Computed values

Task: estimate the r²SCAN result for rhombohedral La4NiOs6Pt [R-3m].
Answer: density 14.22 g/cm³, cohesive energy 6.50 eV/atom and states at Fermi level 0.433 per eV per atom

Task: estimate the r²SCAN+U result for Li6Mg3CrGe2O12 [Pm] (remark: the magnetic order is undecided).
Answer: largest atomic moment 1.54 μB, magnetisation 0.09 T and lead of parallel spins over the best other order 0.0 meV per magnetic atom